Calculated properties

1. MgSn2P2 in Cmc21: r²SCAN polycrystalline shear wave velocity 2.166 km s⁻¹, Debye characteristic temperature from elastic data 243.9 K